Calculated properties

At the hybrid DFT (HSE06) level, Rb₂SiOS₂ [No. 12] shows a computed band gap of 4.58 eV.
At the DFT (r2SCAN) level, MoNbTi [No. 156] shows a computed band gap of 0.00 eV.
According to DFT (r2SCAN), InCu₄Ti₃ [No. 123] has a computed band gap of 0.00 eV.
According to hybrid DFT (HSE06), (NH4)2MoF6 [P-3m1] has a computed band gap of 2.13 eV.
At the hybrid DFT (HSE06) level, BaSrZn2Si2 [P-3m1] shows a computed band gap of 0.00 eV.
At the hybrid DFT (HSE06) level, GaCaLiP₂ [No. 12] shows a computed band gap of 1.60 eV.
According to GW (G0W0 from r²SCAN), BiYSr₂O₆ [No. 14] has a computed band gap of 4.43 eV.
According to hybrid DFT (HSE06), LiLa2AgO2Se2 [P-4m2] has a computed band gap of 2.97 eV.
According to hybrid DFT (HSE06), IrTlCl₆ [No. 166] has a computed band gap of 1.82 eV.
At the hybrid DFT (HSE06) level, Mn₃SbP₄O₁₆ [No. 8] shows a computed band gap of 0.20 eV.
According to DFT (r2SCAN), Sn₃Pt₂PdY₃ [No. 189] has a computed band gap of 0.00 eV.
According to hybrid DFT (HSE06), PaCm₂O₆ [No. 71] has a computed band gap of 0.00 eV.
At the hybrid DFT (HSE06) level, AcFeTeO6 [P-31c] shows a computed band gap of 3.74 eV.
At the DFT (r2SCAN) level, Rh₂Y₅ [No. 15] shows a computed band gap of 0.00 eV.
At the r²SCAN+U level, Fe₁₀O₁₁ [No. 2] shows a computed band gap of 0.95 eV.
At the r²SCAN+rVV10 level, Am₃N₂ [No. 164] shows a computed band gap of 0.00 eV.